Computed values

crystal	symmetry	system	theory	remark	result
Ag₂ZnSiSe₄	I222, No. 23	-	r²SCAN+rVV10	-	shear elastic modulus 18 GPa; elastic modulus 46 GPa
CaMg₇Ni₂O₁₀	C2/m, No. 12	-	r²SCAN, without spin-orbit coupling, over all directions	-	electron effective mass m* 2.87 m₀
Rb₂VSe₃	C2/m, No. 12	-	DFT (r2SCAN)	-	ρ 3.71 g/cc; signed distance to the hull of all other phases (positive above) 2 meV atom⁻¹; cohesive energy per atom 3.55 eV/atom
B2 PdIn	-	(110) surface plane	DFT (LDA)	-	vacuum work function 4.81 eV
Mg22SnTe24	Amm2	(100) surface	r²SCAN+rVV10	-	IP 4.98 eV
In₃Al₇Sb₁₀	C222, No. 21	-	r²SCAN+rVV10	-	bulk modulus B 54 GPa
TcGe	P2₁3, No. 198	-	the RPA on formation and cohesion (on r²SCAN's orbitals)	-	random-phase-approximation (RPA) formation energy -0.21 eV/atom; cohesive energy in the random-phase approximation 5.61 eV/atom
LiAlSn₂F₁₂	P1̄, No. 2	-	DD-r²SCANH with spin-orbit coupling	-	calculated VBM–CBM gap 11.02 eV
GdBi7In8S24	Cm	(100) surface	r²SCAN+rVV10	-	γ_surf 0.41 J/m^2
Pb₈Cr₇OsO₃₂	P1, No. 1	-	DFT (r2SCAN)	the magnetic order is undecided	maximum atomic magnetic moment μ_max 0.64 μB; saturation magnetisation μ_0M_s 0.03 T; lowest energy among non-FM spin configurations, referenced to FM 0.0 meV per magnetic atom
pyrite-type PtBi₂	-	(100) surface plane	r²SCAN+rVV10	-	γ_surf 0.81 J/m^2
In₁₅IrO₂₄	C2, No. 5	-	hybrid DFT (HSE06)	-	volume 12.9 A^3/atom